compound  space group  case  functional  remark  result
(11-20) ordered In<sub>0.4</sub>Al<sub>0.6</sub>P surface  R3m  d<sub>slab</sub> = 4.0 Å  HSEsol  -  conduction band minimum below the vacuum level 3.50 eV
NiHf<sub>2</sub>Si<sub>3</sub>  Fmmm  neutral Si-on-Ni antisite (Si<sub>Ni</sub>), 36-atom host supercell, chemical potentials taken from the elemental phases  PET-OMat-S (machine-learned potential)  -  E<sub>form</sub> 2.94 eV
Mo<sub>3</sub>WSe<sub>7</sub>Te  Pm  neutral Se-on-Mo antisite (Se<sub>Mo</sub>) (next to 4 Se and 2 Te), 24-atom host supercell, chemical potentials taken from the elemental phases  LDA  doubtful: it includes the strain energy of another functional's geometry  E<sub>form</sub> 4.24 eV
NbPd  -  (101) film, about 9 Å thick ({111} on the underlying cubic axes), with Mn for the outermost Nb  SCAN+rVV10  -  net magnetic moment μ 1.07 Bohr magnetons per atom
Ta4W5Mo  P4/mmm  Hf substituting for Ta (site 1 of 2), 1 in 16  r2SCAN  -  D(E) averaged from about 0.4 eV below to about 0.4 eV above E<sub>F</sub> 0.618 states/eV per atom
Mn<sub>6</sub>Ca<sub>3</sub>SI<sub>17</sub>  Cm  -  r²SCAN+rVV10  -  largest atomic spin magnetic moment 4.635 μ_B
Hf<sub>6</sub>CN<sub>5</sub>  P2/m  neutral O interstitial (O<sub>i</sub>), 24-site supercell  r²SCAN+rVV10  -  D(E) averaged from about 0.4 eV below to about 0.4 eV above E<sub>F</sub> 0.185 states/eV per atom
tetragonal Pt3Al  P4/mbm  Bi substituting for Al, 1 in 8  HSE06  -  D(E) averaged from about 0.4 eV below to about 0.4 eV above E<sub>F</sub> 0.404 states/eV per atom
Cu2In2SeS3  C2  -  r²SCAN+D3(BJ)  -  directionally averaged hole effective mass (harmonic mean) 0.267 m_0; formation energy referenced to the I-42d phases of CuInSe<sub>2</sub> and CuInS<sub>2</sub> 2.233 meV/atom
NbTa<sub>2</sub>TiC<sub>4</sub>  P4mm  Mo dopant on a Ta site (Mo<sub>Ta</sub>) (site 1 of 2), 1 in every 8 substituted  SevenNet-l3i5 (machine-learned potential)  -  substitutional energy 1.48 eV
Pt<sub>12</sub>CrTi<sub>3</sub>  P4/mmm  neutral Pt vacancy (V<sub>Pt</sub>) (site 3 of 5), 32-site supercell  r2SCAN  -  D(E) averaged from about 0.4 eV below to about 0.4 eV above E<sub>F</sub> 0.568 states/eV per atom; DOS spin polarization near E<sub>F</sub> 29.35 %; net spin magnetic moment per cell 7.025 μ_B; largest atomic spin magnetic moment 3.554 μ_B
AlTi<sub>2</sub>N  R3m  Nb dopant on a Ti site (Nb<sub>Ti</sub>) (site 2 of 2), 1 in every 14 substituted  r2SCAN  -  D(E) averaged from about 0.4 eV below to about 0.4 eV above E<sub>F</sub> 0.406 states/eV per atom
BiMnCsCl<sub>6</sub>  P312  neutral Cs self-interstitial (Cs<sub>i</sub>), 27-site supercell  r2SCAN  -  net spin magnetic moment per cell 14 μ_B; largest atomic spin magnetic moment 4.494 μ_B
ordered Sn<sub>0.5</sub>Ge<sub>0.5</sub>  P6<sub>3</sub>/mmc  -  GFN1-xTB (tight binding)  -  cell volume per atom 28.4 Å3/atom
L12 TiAl3  Pm-3m  Ge substituting for Al, 1 in 24  HSE06  doubtful  substitutional energy 0.65 eV
Pb<sub>2</sub>Ca<sub>2</sub>Te<sub>3</sub>S  I4/mmm  -  HSE06  -  directionally averaged hole effective mass (harmonic mean) 0.139 m_0